Crystal; Space group; Case; Theory; Work function φ [eV]
NiSi4Ti (11-20); R-3m; 5.5 Å thick layer; GGA-PBEsol; 4.7
HfNiPZr (010); P21/m; 7.2 Å thick layer; GGA-PBEsol; 3.7